[rev-vdW-DF2] CH₃CC on Mo/N-terminated β-Mo₂N(001): Bader charge on the adsorbate (net) = -1.02 e, ΔWF on adsorption, 1.08 nm² per adsorbate = -0.14 eV, highest harmonic vibrational frequency of the adsorbate = 2990 cm^-1
[transition-state theory on r²SCAN+rVV10] clean TiN(100), reaction [C4H9O3P]H* + Mo(NtBu)2(NMe2)2 → [C4H9O3P]Mo(NtBu)2(NMe2)* + HNMe2 (Mo(NtBu)2(NMe2)2 = bis(tert-butylimido)bis(dimethylamido)molybdenum) at a full inhibitor layer of butylphosphonic acid (bound by BuPO3H2 → PC4H10O3* + ½ H2; 5.6 per nm²), less one molecule per cell,, 1.78 nm² surface unit cell, gas-phase pressure of 10 Pa (remark: not checked against measurements; from a constrained structure, not a true saddle; with estimated vibrations): Arrhenius activation energy of the surface reaction starting from the adsorbed state at 250 °C = 4.20 eV, log10 of the pre-exponential factor for the reaction from the adsorbed state in s⁻¹ at 250 °C = 8.6, lg(k/s⁻¹) for the reaction starting from the adsorbed state, 250 °C = -31.9, log10 of the reaction probability at 250 °C = -45.8
[a collision-limit estimate on ωB97M-V//PBE0-D3(BJ)] gas-phase reaction Hf(iBu)(OMe)3 → Hf(OMe)3 + iBu (remark: not checked against measurements): log10 of an upper bound on the high-pressure rate constant in s⁻¹ at 200 °C = -12.4, log10 of an upper bound on the high-pressure rate constant in s⁻¹ at 300 °C = -6.4, log10 of an upper bound on the high-pressure rate constant in s⁻¹ at 400 °C = -2.2
[rev-vdW-DF2] Ru(cyclo[CCHCHCHCH])Cp adsorbed on Ru(10-11): shortest Ru_ads–Ru_surf distance = 2.52 Å, minimum adsorbate–surface C–Ru distance = 2.09 Å, length of the longest Ru-C bond within the adsorbed species = 2.29 Å, longest intra-adsorbate C-C bond length = 1.49 Å
[LAK ΔSCF on r²SCAN geometries] monoclinic HfO2(010) between Mo(110) electrodes, O atom (bonded to 2 Hf at 2.09 to 2.72 Å and 3 Mo at 2.12 to 2.16 Å; 1.4 Å outside the electrode's outer plane) in a stack (remark: atoms' shifts narrowly missed their lab check; one small model of the interface; the oxide's binding energies are probably too high): BE(O 1s) from the Fermi level after calibration against a single measured line = 530.95 eV
[rev-vdW-DF2] surface-bound CH₂CHCH₂ on the mixed Al/Co-terminated (110) plane of CoAl, 0.91 nm² of surface per periodic cell: work function of the adsorbate-covered surface at 1.1 per nm² = 4.52 eV, adsorbate Bader charge, averaged over the adlayer, at 1.1 adsorbates/nm² = -0.50 e, work function of the adsorbate-covered surface at 2.2 per nm² = 4.20 eV, adsorbate Bader charge, averaged over the adlayer, at 2.2 adsorbates/nm² = -0.55 e, work function of the adsorbate-covered surface at 3.3 per nm² = 4.00 eV, adsorbate Bader charge, averaged over the adlayer, at 3.3 adsorbates/nm² = -0.56 e
[BEEF-vdW + harmonic transition-state theory on rescaled rev-vdW-DF2 geometries and vibrations] penetration of atomic hydrogen into the silicon-terminated (111) surface of CoSi₂, the most weakly bound atom of an adsorbed layer of 10.1 H atoms/nm² (5 per cell), with the others left on the surface, from its most stable site up to 2.58 Å deep to that 2.58 to 5.16 Å deep, no tunneling (remark: not checked against measurements; the thin clean slab is slightly more stable with its upper planes slid): log₁₀[k(200 °C)/s⁻¹] = 11.0, log₁₀[k(300 °C)/s⁻¹] = 11.4, log₁₀[k(400 °C)/s⁻¹] = 11.6
[r²SCAN+rVV10] t-HfO₂ (110) slab in vacuum (P42/nmc, 6 cation layers), O exchanged for NH on both surfaces at 2 per 26 Å² each, indexed to lattice parameters 3.6, 3.6 and 5.2 Å (remark: not checked against measurements; it may have no barrier to the lower form; only metastable): interlayer relaxation between cation layers 1 and 2 relative to the bulk (numbered from the surface, averaged over both faces) = -0.4 %, interlayer relaxation between cation layers 2 and 3 relative to the bulk (numbered from the surface, averaged over both faces) = 1.0 %, interlayer relaxation between cation layers 3 and 4 relative to the bulk (numbered from the surface, averaged over both faces) = 0.5 %
[r2SCAN] Cu (space group Fm-3m), cleavage through a sheet of Si on Cu sites in the (111) plane, 4.52 Si per nm² or 1 per 4 primitive cells of the plane, neutral cell, cut between atomic planes 2.06 Å apart: ideal work of separation (rigid, fully separated) = 2.799 J/m2
[binary-encounter-Bethe (BEB) theory on Hartree-Fock orbitals with an ωB97M-V threshold] gaseous NF3, name: nitrogen trifluoride (remark: not checked against measurements): total electron ionization cross section at 200 eV = 4.19 Å², total electron ionization cross section at 500 eV = 2.86 Å², total electron ionization cross section at 1000 eV = 1.85 Å²
[r2SCAN] amorphous phase of InGaZnO₄ (270 K/ps quench), Zn atom (with a share of the trapped electrons; neighbours O at 1.96, 2.03 and 2.26 Å; nearest metal Zn at 2.76 Å; 1.49 Å from the defect) at an O vacancy (charge 0; the missing O was bonded to 2 In and 2 Zn; nearest metals Zn at 1.5 Å, Zn at 1.9 Å, In at 1.9 Å, In at 2.4 Å and Ga at 3.5 Å) (remark: not checked against measurements; a learned potential made the glass; with the core hole its sign may differ): Zn 1s BE shift (initial state only) vs. mean Zn BE of the defect-free film = 0.93 eV, initial-state Zn 1s core-level binding energy shift relative to the same atom in the defect-free structure = 0.93 eV
[PBEsol (partly with r²SCAN force constants) + T-matrix and Boltzmann transport] rutile tin(IV) oxide (space group P4₂/mnm), W_Sn center, charge state +2, free-carrier scattering neglected, defect concentration 1 × 10²⁰ cm⁻³ (remark: the same calculation in r2SCAN missed its lab check on dopants that give free carriers; the change in the bonds probably reaches beyond the atoms calculated): mean rate of pure mass-difference scattering of phonons by defects at 1.5 THz = 0.38 ns⁻¹, mean rate of pure mass-difference scattering of phonons by defects at 2 THz = 1.9 ns⁻¹, mean rate of pure mass-difference scattering of phonons by defects at 3 THz = 23 ns⁻¹, mean rate of pure mass-difference scattering of phonons by defects at 4 THz = 14 ns⁻¹, mean rate of pure mass-difference scattering of phonons by defects at 6 THz = 8.6 ns⁻¹, mean rate of pure mass-difference scattering of phonons by defects at 8 THz = 16 ns⁻¹
[ωB97M-V//ωB97X-D3(BJ)] the gas-phase dissociation Sc(OMe)⁻ → Sc + OCH3⁻ (remark: not checked against measurements): E_diss at 0 K = 3.31 eV
[CCSD(T)//ωB97X-D3(BJ)] gas-phase ion-pair formation e⁻ + AlMe2(OMe) → AlMe(OMe)⁺ + CH3⁻ + e⁻ (remark: not checked against measurements): thermochemical reaction threshold ΔE(0 K) = 9.85 eV
[TASK on r²SCAN geometries] bulk SnO₂ (P42/mnm) in which Cl substitutes for 2.08 mol% of the O (dopant density 1.1×10²¹ cm⁻³), neutral dopant superlattice, r2SCAN cell parameters of the undoped host, mm2 (C_2v) symmetry at the dopant, SOC excluded (remark: not checked against measurements; another form is close in energy, and other methods may prefer it): number of conduction electrons per impurity atom = 1
[transition-state theory with Eckart tunneling on CCSD(T)//ωB97X-D3(BJ)] addition reaction WO₂Cl₂ + CH₄ → W(CH₃O)(OH)Cl₂ in the gas phase (remark: not checked against measurements; needs a change of spin, so may be far slower; may be far slower at low pressure; a path in another spin may be far faster; strong spin-orbit coupling is left out; its basis overbinds saddles with such heavy atoms, so the barrier is probably too low): decadic logarithm of the infinite-pressure rate coefficient in cm³ s⁻¹ molecule⁻¹ for the singlet route at 100 °C = -65.5, decadic logarithm of the infinite-pressure rate coefficient in cm³ s⁻¹ molecule⁻¹ for the singlet route at 200 °C = -54.3, decadic logarithm of the infinite-pressure rate coefficient in cm³ s⁻¹ molecule⁻¹ for the singlet route at 300 °C = -47.0, decadic logarithm of the infinite-pressure rate coefficient in cm³ s⁻¹ molecule⁻¹ for the singlet route at 400 °C = -41.9
[PBEsol] the Al adatom on Al/Ti-terminated L10 TiAl(101), ideal cut (remark: the same calculation in r2SCAN missed its lab check on pure metals' adatoms; may include the magnetism of the slab's underside; uses lower magnetic states in which it wasn't relaxed): E_m∥, migration barrier in the [010] direction = 0.02 eV, sum of formation and migration energies for diffusion along [010], stoichiometric composition at 300 °C = 1.12 eV, barrier height for migration crosswise to [010] = 0.20 eV, diffusion activation energy normal to [010], including the defect formation energy, for the stoichiometric crystal at 300 °C = 1.31 eV
[LAK on r²SCAN geometries] amorphous InGaZnO_x (In/Ga/Zn molar ratio 1/2/1), O atom (bonded to 2 Ga and 1 Zn; 2.74 Å from the defect) at an O vacancy (charge +2; the missing O was bonded to 1 In and 2 Ga; nearest metals Ga at 2.1 Å, In at 2.4 Å, Ga at 2.5 Å, Ga at 3.2 Å and Ga at 3.4 Å) (remark: such values missed their lab check; a learned potential made the glass): ¹⁷O NMR quadrupolar coupling parameter C_Q = 5.31 MHz
[harmonic transition-state theory on r²SCAN+rVV10//rev-vdW-DF2] HI* + Cl* → HCl* + I* on Mo(110) predosed to 8.9 Cl per nm², 1.12 nm² of surface per periodic cell (remark: the same calculation in rev-vdW-DF2 missed its lab check on clean surfaces' barriers): log10 of the forward reaction rate per site in s⁻¹ at unit coverages and 200 °C = 3.2, log10 of the forward reaction rate per site in s⁻¹ at unit coverages and 300 °C = 4.7, log10 of the forward reaction rate per site in s⁻¹ at unit coverages and 400 °C = 5.8
[LAK] O vacancy in a stack of amorphous HfO₂ sandwiched between TaN(001) electrodes, 2.1 Å from the terminating plane of the electrode at interface 1, local bonding 3 Hf + 1 Ta, density per area 8.0×10¹³ cm⁻² (remark: one site in one model; not checked against measurements): ΔE_f at the gate-electrode Fermi level, O₂ molecules as reference = 6.50 eV, energy cost of moving oxygen from this site to an interstitial site deep in the electrode (negative when favourable) = 5.39 eV, energy to transfer this site's O onto an already vacant N site of the electrode (negative if energetically favourable) = 5.10 eV, interface segregation energy of O from this site, nearer interface (negative if favourable) = 1.23 eV
[transition-state theory on r²SCAN+rVV10] a single Mo adatom on Au(111) (remark: this method missed its lab check on barriers; only a scale, as the barrier is under 3 kT): Γ_hop per path in the easiest direction at 25 °C = 1.8e+11 s⁻¹, Γ_hop per path in the easiest direction at 100 °C = 2.8e+11 s⁻¹, Γ_hop per path in the easiest direction at 250 °C = 4.8e+11 s⁻¹, Γ_hop per path in the easiest direction at 400 °C = 6.4e+11 s⁻¹
[HSE06-D3//r²SCAN+rVV10] HF on unpassivated AlN(101̄0), coverage 1.08 per nm², reacted: split into F (on Al) and H (on N), 1 F-H bond opened (remark: not checked against measurements): reactive adsorption energy relative to the gas-phase molecule (negative = exothermic) = -3.60 eV
[RPBE//rev-vdW-DF2] reaction Sc(CH3NC(CH3)NCH2)(Me-amd)2* → Sc(Me-amd)2* + CH3NC(CH3)NCH2* on Al/Sc-terminated Al3Sc(111), Me-amd: N,N'-dimethylacetamidinate (remark: this method puts whole depositions too far uphill): reaction energy with each species adsorbed separately = -0.71 eV
[rev-vdW-DF2//r²SCAN+rVV10] amorphous MoO₃, OH coverage 4.1 nm⁻² (native MoOx model), MoOCl4 adsorbed, cell footprint 1.46 nm² (remark: not checked against measurements; one patch of a glass that a learned potential made): E_ads of the molecule (negative = bound) = -0.78 eV